At the r²SCAN level, an O atom (bonded to 1 In and 2 Ga; 2.93 Å from the defect) at interstitial H (charge -1; as H on metal; nearest metals Ga at 1.6 Å, Ga at 2.2 Å, In at 2.2 Å, Ga at 2.8 Å and Zn at 3.0 Å) in amorphous InGaZnO4 (cooled at 270 K/ps) (remark: not checked against measurements; a learned potential made the glass; usually not the lowest form at this charge; without the cell's charged background, about 0.2 eV higher per unit of positive charge; with the core hole its sign may differ) shows an initial-state oxygen 1s core-electron binding energy minus its mean value in the film without defects of -0.26 eV and a defect-induced initial-state shift in the O 1s binding energy of the same atom of -0.20 eV.

According to r2SCAN ΔSCF on r2SCAN+rVV10 geometries, a C atom (bonded to 2 O and C) of intact adsorbed tBuCOOH on SiO2 (amorphous, dried, strained and exposed Si, free OH: 1.4/nm²) (surface coverage 0.69 nm⁻²) (remark: not checked against measurements; one small patch, and a learned potential made the glass; the surface is metastable, as it has a lower form; at best metastable, as a reacted form is lower; less sure, as electrons probably drifted into a level that the hole pulls down) has a core-level C 1s binding-energy shift (relative to C bonded to 2 O and C in gaseous tBuCOOH) of 1.07 eV and a final-state (screening) part of the C 1s shift (relative to C bonded to 2 O and C in gaseous tBuCOOH) of -1.32 eV.